Computed values

Compound & Symmetry & Case & Functional & Result \\
\hline
rock-salt PbSe & Fm-3m & P substituting for Pb, 1 in 16 & DFT-r2SCAN & unit-cell parameter a 6.182 Å; average distance from the dopant site to its 6 nearest neighbors 2.992 Å; relative variation of the volume per atom 0.200 % \\
Pt4Cu3Al & C2/m & - & DFT-r2SCAN & unit-cell parameter a 5.621 Å; unit cell dimension b 5.617 Å; lattice parameter c 7.433 Å \\
Ba3Ga2 & C2/c, No. 15 & - & DFT-r2SCAN & unit-cell parameter a 9.012 Å; unit cell dimension b 9.179 Å; lattice parameter c 9.420 Å; ρ 4.956 g/cm3; average nearest-neighbour interatomic distance 3.099 Å; lattice parameter β (conventional cell) 108.5 degrees \\
In4Ga4P3As5 & Pm, No. 6 & Si_As center (site 3 of 5), 1 in 10 & DFT-r2SCAN & unit-cell parameter a 9.789 Å; unit cell dimension b 4.034 Å; lattice parameter c 9.885 Å; average distance from the dopant site to its 4 nearest neighbors 2.544 Å; relative variation of the volume per atom -0.351 % \\
ZrTiTa2Si8 & Amm2, No. 38 & - & DFT-r2SCAN & unit-cell parameter a 7.191 Å; unit cell dimension b 3.580 Å; lattice parameter c 14.11 Å \\
KTaO3 & Pm-3m & Sn substituting for Ta, 1 in 8 & DFT-r2SCAN & unit-cell parameter a 4.003 Å; average distance from the dopant site to its 6 nearest neighbors 2.056 Å; relative variation of the volume per atom 0.929 % \\
Cd4Se3Te & P3m1 & - & DFT-r2SCAN & unit-cell parameter a 4.415 Å; lattice parameter c 28.80 Å \\
V4Mo3Co & P4/mmm, No. 123 & Nb_Mo center (8-fold site), 1 in 12 & DFT-r2SCAN & unit-cell parameter a 3.040 Å; lattice parameter c 11.99 Å; average distance from the dopant site to its 8 nearest neighbors 2.681 Å; relative variation of the volume per atom 0.560 % \\